Calculated properties

Formula; Space group; Case; Theory; Electronic permittivity, as AMSET was given it
AgCuZnSiTe4; I-4; -; perturbation theory (r²SCAN); 10.7
CuCdAlTe3; Cm; -; perturbation theory (r²SCAN); 8.4
In2TeS2; I41md; -; perturbation theory (r²SCAN); 5.5
AgMg2GaSe4; No. 31; temperature: 900, bands: hse06, carriers: holes, doping: 19; perturbation theory (r²SCAN); 5.4
Sr2AuSb; No. 225; -; perturbation theory (r²SCAN); 18.6
CsKTe; No. 129; -; perturbation theory (r²SCAN); 3.6
ZnAlSbTe; No. 160; -; perturbation theory (r²SCAN); 9.0
Tl2HgSnSe4; No. 121; -; perturbation theory (r²SCAN); 9.3